Simulation summary

[DFT-r2SCAN] Bi2Ge2O7 (Fd-3m, cubic): volume = 12.0 Å^3/atom
[DFT-PBEsol] Cr2Mn3Al (P4/mmm), at 2.5 GPa: volume = 11.0 Å^3/atom